DFT results

At the DFT-LDA level, the Sc-Ru-Co compound Sc$_{2}$Ru$_{3}$Co (R$\bar{3}$m) (uniaxial strain ∥ [0001]: +2%) shows a N(E) within ~0.2 eV of E$_{F}$ of 0.926 states/eV per atom, a highest spin magnetic moment among all atomic sites of 0.000 μ_B, a ΔE vs. the undeformed cell of 4.592 meV atom⁻¹ and a longitudinal stress in uniaxial tension (+) or compression (−) of 4.938 GPa.

At the SevenNet-l3i5 (machine-learned potential) level, AuCuBr6 (R-3) shows a volume per atom of 28.1 Å³ per atom.

According to SCAN, the W-Rh-Co-Cu compound WRhCoCu (F$\bar{4}$3m) (in the NbRhCoCu lattice) has a calculated E$_{gap}$ of 0.00 eV.

According to SOGGA, delafossite O$_{2}$PdRh (uniaxial strain ∥ [0001]: -2.4%) has a volume per atom of 11.7 Å³ per atom.